Simulation summary

Crystal  Space group  Case  Theory  Remark  Substitution energy [eV]
CuAl2-type FeSn2  -  Re(Fe) defect, 1/8 substitution  DFT (r2SCAN)  not the ground state  0.02
Rh2CoAl4  P4/mmm  Ir substituting for Rh (site 1 of 2), 1 in 8  DFT (PBEsol)  -  0.01